First-principles data

orthorhombic MgNi$_{2}$H$_{3}$ (Cmce, orthorhombic) / DFT-r2SCAN / volume per atom 8 Å³ per atom
tetragonal EuGeSi (I4$_{1}$md, tetragonal) / DFT-r2SCAN / shear modulus μ 38 GPa / E 94 GPa